Compound, Space group, Case, Functional, Result
NiAuAg6In4, Cm, +1% biaxial strain in the (010) plane, r2SCAN, distance from indium to the furthest atom in its first coordination sphere 3.277 Å; perpendicular strain ε_⊥ along the (010) normal -1.074 %
AgIn₄Ni₆Pd, No. 25, (001) plane strained biaxially by +2.25%, PBE, distance from indium to the furthest atom in its first coordination sphere 3.060 Å; perpendicular strain ε_⊥ along the (001) normal -1.881 %
In5Sb4Bi, Imm2, +0.75% biaxial strain in the (001) plane, PBEsol, distance from indium to the furthest atom in its first coordination sphere 2.904 Å; perpendicular strain ε_⊥ along the (001) normal -0.877 %
AgBr₈In₂Rb, No. 2, under an applied pressure of 4 GPa, r2SCAN, distance from indium to the furthest atom in its first coordination sphere 2.800 Å; volume change -12.15 %
Al₃In₂N₇Sc₂, No. 8, (001) plane strained biaxially by -0.75%, PBEsol, distance from indium to the furthest atom in its first coordination sphere 2.337 Å; perpendicular strain ε_⊥ along the (001) normal 0.503 %
AlInPSb, No. 25, (010) plane strained biaxially by +0.75%, r2SCAN, distance from indium to the furthest atom in its first coordination sphere 2.780 Å; perpendicular strain ε_⊥ along the (010) normal -0.464 %
In₂O₈PV, No. 38, (001) plane strained biaxially by +3.6%, r2SCAN, distance from indium to the furthest atom in its first coordination sphere 2.345 Å; perpendicular strain ε_⊥ along the (001) normal -3.052 %
Au₃In₃Ti₂, No. 38, under an applied pressure of 3 GPa, PBEsol, distance from indium to the furthest atom in its first coordination sphere 3.087 Å; volume change -2.373 %
AlAs₆GaIn₄, No. 8, under an applied pressure of 1 GPa, r2SCAN, distance from indium to the furthest atom in its first coordination sphere 2.621 Å; volume change -1.523 %
InS (indium monosulfide), No. 12, (001) plane strained biaxially by +0.5%, PBE+D3(BJ), distance from indium to the furthest atom in its first coordination sphere 2.785 Å; perpendicular strain ε_⊥ along the (001) normal -1.057 %
Y2ScInN4, Cm, -2% biaxial strain in the (001) plane, PBEsol, distance from indium to the furthest atom in its first coordination sphere 2.661 Å; perpendicular strain ε_⊥ along the (001) normal 1.637 %
As₃GaIn₂, No. 63, -, PBEsol, distance from indium to the furthest atom in its first coordination sphere 2.849 Å
BIn₄P₅, No. 8, (001) plane strained biaxially by +2%, r2SCAN, distance from indium to the furthest atom in its first coordination sphere 2.625 Å; perpendicular strain ε_⊥ along the (001) normal -1.505 %
Au₂In₃Pd₂Sn, No. 38, under uniaxial strain of +2.4% in the [001] direction, LDA, distance from indium to the furthest atom in its first coordination sphere 3.115 Å; mean transverse strain ε_trans -0.954 %
In4S3Se3, P2/m, -3% biaxial strain in the (001) plane, r2SCAN+D3(BJ), distance from indium to the furthest atom in its first coordination sphere 2.865 Å; perpendicular strain ε_⊥ along the (001) normal 2.253 %
In4As3Sb, Cm, -0.8% uniaxial strain along [100], PBEsol, distance from indium to the furthest atom in its first coordination sphere 2.797 Å; mean transverse strain ε_trans 0.203 %